{"formula": "La2VZnN", "sg": "P4/mmm", "xc": "r2SCAN", "average volume per atom [Å3/atom]": 21.7}
{"formula": "KEuHgSe3", "sg": "Cmcm", "xc": "r2SCAN+rVV10", "average volume per atom [Å3/atom]": 28.8}
{"formula": "As2 Fr2 In1 K1", "sg": "Ibam, orthorhombic", "xc": "r2SCAN+rVV10", "average volume per atom [Å3/atom]": 36.8}
{"formula": "K2PbNpO6", "sg": "Fm-3m", "xc": "r2SCAN", "average volume per atom [Å3/atom]": 15.1}
{"formula": "Cs2PoO3", "sg": "P321", "xc": "r2SCAN+rVV10", "average volume per atom [Å3/atom]": 25.9}
{"formula": "La2AuZn4Ga3", "sg": "P-4m2", "xc": "r2SCAN", "average volume per atom [Å3/atom]": 19.8}
{"formula": "Ni5 Y2 Zn5", "sg": "Pmmm, orthorhombic", "xc": "r2SCAN", "average volume per atom [Å3/atom]": 14.7}
{"formula": "Mg2 Mn1 S6 Sc2", "sg": "C2/m, monoclinic", "xc": "r2SCAN", "average volume per atom [Å3/atom]": 19.4}
{"formula": "Au1 Bi2 La1", "sg": "P4/nmm, tetragonal", "xc": "r2SCAN+rVV10", "average volume per atom [Å3/atom]": 27.6}
{"formula": "Ga1 P2 Sc6", "sg": "Immm, orthorhombic", "xc": "r2SCAN", "average volume per atom [Å3/atom]": 19.8}
{"formula": "Ir2 Ti3 W1", "sg": "Cmmm, orthorhombic", "xc": "r2SCAN", "average volume per atom [Å3/atom]": 15.0}
{"formula": "C₆H₄Cl₂CuN₂S", "sg": "P2₁/m, monoclinic", "xc": "r2SCAN+rVV10", "average volume per atom [Å3/atom]": 12.2}
{"formula": "At1 Eu1 F5 Pb2", "sg": "P4/nmm, tetragonal", "xc": "r2SCAN", "average volume per atom [Å3/atom]": 19.8}
{"formula": "MgCdSe2", "sg": "Pmn21", "xc": "r2SCAN+rVV10", "average volume per atom [Å3/atom]": 25.1}
{"formula": "Cl3 Cs1", "sg": "R3̄m, rhombohedral", "xc": "r2SCAN+rVV10", "average volume per atom [Å3/atom]": 30.6}
{"formula": "Au5Bi6", "sg": "C2/m", "xc": "r2SCAN+rVV10", "average volume per atom [Å3/atom]": 25.1}